DFT results

[CHGNet 0.3.0 (machine-learned potential)] TiO2 (space group P6222), (10-11) surface, 3.9 Å film: γ_surf = 0.58 J m-2; vs measured: TiO2 (rutile, P42/mnm): mean surface energy = 2.2 J/m² (anhydrous surface)
[DFT (LDA)] beta-Si3N4 (space group P6_3/m), (0001)-oriented surface, thickness t = 7.3 Å (remark: doubtful: it includes the strain energy of another functional's geometry): γ_surf = 3.24 J m-2; vs measured: Si3N4 (phase not stated): mean surface energy = 1.8 J/m² (clean powder)
[DFT-PBE] InLiO (space group P4/mmm), (110) surface, 6.2 Å film (remark: doubtful: it includes the strain energy of another functional's geometry): γ_surf = 0.32 J m-2
[DFT (LDA)] HfTiN2 (space group P4/mmm), (110) surface, 8.7 Å film: γ_surf = 1.77 J m-2
[DFT-PBEsol] VWN2 (space group Imm2), (100) surface, 9.8 Å film: γ_surf = 2.93 J m-2
[EAM (force field)] L11 CuNi (space group R-3m), (11-20)-oriented surface, thickness t = 3.7 Å: γ_surf = 2.88 J m-2
[DFT-r2SCAN] HfO2 (space group P42/nmc), (100) surface, 3.6 Å film: γ_surf = 1.09 J m-2
[DFT-PBE] tetragonal Ti2Ag intermetallic (space group I4/mmm), (101)-oriented surface, thickness t = 11.4 Å: γ_surf = 1.82 J m-2
[PET-OMat-S (machine-learned potential)] CaC2-II (space group C2/c), (010) surface, 8.2 Å film: γ_surf = 0.86 J m-2
[PET-OMat-S (machine-learned potential)] hexagonal TaN (tantalum nitride) (space group P6_3/mmc), (10-10)-oriented surface, thickness t = 5.0 Å: γ_surf = 1.68 J m-2
[DFT-PBE] orthorhombic PdNiSi2 (palladium nickel silicide) (space group Pmn2_1), (100)-oriented surface, thickness t = 5.1 Å (remark: doubtful: it includes the strain energy of another functional's geometry): γ_surf = 1.61 J m-2
[MEAM (force field)] trigonal Co2Pd intermetallic (space group P-3m1), (11-20)-oriented surface, thickness t = 3.8 Å: γ_surf = 2.05 J m-2